* van der Waals stack of 3 MoSe2 monolayers in an AbA–CaC–AbA arrangement, site order: bottom to top, uppercase = anion: rev-vdW-DF2 (remark: not checked against measurements; sensitive to the choice of valence shells) interlayer binding energy per unit area per interface 22.57 meV/Å²
* a bilayer of BiTeBr (Te-Bi-Br from the bottom) sliding from AbC AbC to AbC BcA stacking, sites lettered from the bottom, anions in capitals: DFT-LDA (remark: not checked against measurements; the LDA lacks long-range dispersion) interlayer binding energy in AbC AbC stacking 10.63 meV/Å²